ordered ScTe$_{0.5}$Se$_{0.5}$ [P4/mmm]
functional: PET-OMat-S (machine-learned potential)
ΔE$_{mix}$ vs. Fm$\bar{3}$m ScSe and Fm$\bar{3}$m ScTe: 56.67 meV atom⁻¹